Calculated properties

Ag2CuAsO4 [P1, no. 1], Li_i / the study of a defect (r²SCAN, against HSE06's band edges) / E_f(defect) at EF = (EV + EC)/2 for the most favorable chemical potentials: 1.20 eV / formation energy of the interstitial with the Fermi level at midgap, referenced to the pure element: -2.43 eV
Be2Si2As3P [C2], Ga on Si's site / the study of a defect (r²SCAN, against HSE06's band edges) / E_f(defect) at EF = (EV + EC)/2 for the most favorable chemical potentials: 0.08 eV